Simulation summary

O2Zr (P42/nmc, no. 137), K_i center | r2SCAN with HSE06 band edges (remark: a lower state may be missing; the carriers may be the host's own; such peaks were too low in GaN) | E_em (radiative h⁺ capture, initial charge 0) 4.41 eV
tungstenite (S2W) (P63/mmc, no. 194), Ga_W center | r2SCAN+rVV10 with HSE06 band edges (remark: a lower state may be missing; such peaks were too low in GaN; this method missed its lab check on levels) | photoluminescence peak energy for radiative recombination of a conduction-band electron with the defect in charge state 0 1.00 eV
rutile (O2Ti), Al_i center | r2SCAN with HSE06 band edges + a polaron self-interaction correction (remark: a lower state may be missing; such peaks were too low in GaN) | E_em (radiative h⁺ capture, initial charge +2) 2.51 eV
HfZrO4 (P21), Gd on Zr's site, an ordered alloy | r2SCAN with HSE06 band edges + a polaron self-interaction correction (remark: a charge may not be stable; such peaks were too low in GaN; this method missed its lab check on levels) | photoluminescence peak energy for radiative recombination of a conduction-band electron with the defect in charge state 0 3.89 eV
ZrSiO4 (I41/amd), As on Si's site | r2SCAN with HSE06 band edges (remark: such peaks were too low in GaN; this method missed its lab check on levels) | E_em (radiative h⁺ capture, initial charge -1) 2.56 eV
wurtzite AlN (P63mc), Mn on Al's site | r2SCAN with HSE06 band edges (remark: such peaks were too low in GaN; this method missed its lab check on levels) | photoluminescence peak energy for radiative recombination of a conduction-band electron with the defect in charge state 0 2.13 eV
SeZn, Ge_Zn center | r2SCAN with HSE06 band edges (remark: such peaks were too low in GaN) | E_em (radiative h⁺ capture, initial charge 0) 0.88 eV
AlAs4In3 (P-43m, no. 215), Ni_Al center, alloy with an ordered atomic arrangement | r2SCAN+rVV10 with HSE06 band edges (remark: such peaks were too low in GaN; this method missed its lab check on levels) | E_em (radiative h⁺ capture, initial charge -1) 0.44 eV
t-HfO2, Ni_i center | r2SCAN with HSE06 band edges (remark: a lower state may be missing; such peaks were too low in GaN) | E_em (radiative h⁺ capture, initial charge +1) 2.15 eV
beta-N4Si3 (P63/m, no. 176), Al_i center | r2SCAN with HSE06 band edges (remark: a lower state may be missing; the guest may have taken a host atom's site; such peaks were too low in GaN) | E_em (radiative h⁺ capture, initial charge 0) 2.14 eV
sinoite (N2OSi2), K_Si center | r2SCAN with HSE06 band edges (remark: an unsure finite-size correction; such peaks were too low in GaN) | E_em (radiative h⁺ capture, initial charge -3) 3.08 eV
beta-MoSi2 (P6222, no. 180), Na_i center | r2SCAN with HSE06 band edges (remark: an unsure finite-size correction; the carriers may be the host's own; a lower state may be missing; such peaks were too low in GaN; this method missed its lab check on levels) | photoluminescence peak energy for radiative recombination of a conduction-band electron with the defect in charge state +1 0.21 eV
2H-WSe2 (P63/mmc), interstitial C | r2SCAN+rVV10 with HSE06 band edges (remark: a lower state may be missing; such peaks were too low in GaN) | photoluminescence peak energy for radiative recombination of a conduction-band electron with the defect in charge state 0 0.40 eV
fluorite CaF2, Ti_i center | r2SCAN with HSE06 band edges (remark: a lower state may be missing; the guest may have taken a host atom's site; an unsure finite-size correction; such peaks were too low in GaN) | photoluminescence peak energy for radiative recombination of a conduction-band electron with the defect in charge state +3 3.12 eV
cubic BAs (F-43m), Co on B's site | r2SCAN with HSE06 band edges (remark: such peaks were too low in GaN; this method missed its lab check on levels) | photoluminescence peak energy for radiative recombination of a conduction-band electron with the defect in charge state 0 0.87 eV
2H-MoS2 (P63/mmc, no. 194), Br_S center | r2SCAN+rVV10 with HSE06 band edges (remark: such peaks were too low in GaN; this method missed its lab check on levels) | E_em (radiative h⁺ capture, initial charge 0) 0.89 eV